DFT results

Ca5MgS6 (C2/m, monoclinic) by DFT (LDA) -> calculated minimum vertical band gap 2.912 eV
MgZn4O5 (R3m, rhombohedral), N_O defect (site 4 of 5), dopant: N, 20% by r²SCAN+SOC (remark: doubtful: the moment doesn't fit the electron count, so bands are partly filled on this k-mesh) -> total magnetic moment per cell 0.512 μ_B, largest local spin magnetic moment μ_spin 0.329 μ_B, magnitude of the largest atomic orbital magnetic moment 0.001 μ_B